Computed values

According to r²SCAN+rVV10 with HSE06 band edges, Pnma SrZrO3(010) on Pbcm CaNb2O4(100) has a VBO (film − the substrate) of -3.62 eV and a CBO (film − the substrate) of -0.41 eV. According to r2SCAN meta-GGA, a Sr contact to Si(110) has a specific interfacial energy of -0.31 J/m2. According to r²SCAN+rVV10 with HSE06 band edges, a ScNiSb(110)/AlInAs$_2$(100) [zincblende (110)] junction has a VBO (film − the substrate) of 1.28 eV and a CBO (film − the substrate) of 0.25 eV. At the r²SCAN+rVV10 level, a film of SrMg$_2$As$_2$(10$\bar{1}$1) on BaMoO$_4$(101) shows a work of separation (WoS) of 0.62 J/m2, a shortest interatomic distance across the interface of 1.99 Å and an interface dipole of 1.40 eV. At the r²SCAN+rVV10 with HSE06 band edges level, a CuAu(101)/zircon-type HfSiO$_4$(100) stack shows a barrier height Φ$_{Bn}$ of 2.73 eV. According to r²SCAN+rVV10, a film of Rh(111) on WSi$_2$(001) has a work of separation (WoS) of 5.18 J/m2, a shortest interatomic distance across the interface of 2.27 Å and a contact potential difference Φ(film) − Φ(substrate) of 0.61 eV. According to r2SCAN meta-GGA, Sb substituting for Ge or Si at the C49-TiSi$_2$(010)/Si$_{0.5}$Ge$_{0.5}$(001) interface (0.81×10¹⁴ per cm²) (remark: an idealized interface; this method failed its lab check) has a ΔSBH for electrons (doped − undoped) of 0.03 eV. At the r²SCAN+rVV10 level, a film of Zr$_5$Ge$_3$(10$\bar{1}$0) on YTaO$_4$(001) shows a shortest interatomic distance across the interface of 2.19 Å and an interface dipole of -0.32 eV. At the r²SCAN+rVV10 level, a film of AlGaN$_2$(110) [wurtzite (10-10)] on cubic C(100) shows a work of separation (WoS) of 3.51 J/m2, a shortest interatomic distance across the interface of 1.52 Å and an interface dipole of -1.45 eV. At the r²SCAN+rVV10 level, a film of ScGe(001) on Ca$_2$Al$_2$O$_5$(110) shows a shortest interatomic distance across the interface of 1.98 Å and an interface dipole of 2.06 eV. According to r2SCAN meta-GGA, Pt in place of Ti at the interface of TiN(001) on Si(001) (0.67×10¹⁴ per cm²) (remark: an idealized interface; this method failed its lab check) has a ΔSBH for electrons (doped − undoped) of 0.06 eV. According to a dielectric-dependent hybrid + SOC, a β-Al$_{0.75}$Ga$_{1.25}$O$_3$/β-Ga$_2$O$_3$ heterostructure on a (001) β-Ga$_2$O$_3$ substrate (remark: this method failed a lab check: barrier for holes) has a VBO (first layer − the second layer) of -0.040 eV.